First-principles data

compound  space group  theory  result
intermetallic ZrNbMoIr  F4̄3m, cubic  PBEsol  density of states N(E) averaged over approximately E_F ± 0.4 eV 0.492 states/eV per atom; isotropic shear modulus μ (Hill approximation) 99.10 GPa; E_Hill 259.4 GPa; elastic stiffness coefficient c11 398.5 GPa; elastic stiffness coefficient c12 139.5 GPa; elastic stiffness coefficient c44 82.77 GPa
intermetallic Ta₄RhGa  I422, tetragonal  HSEsol+SOC  density of states N(E) averaged over approximately E_F ± 0.4 eV 0.707 states/eV per atom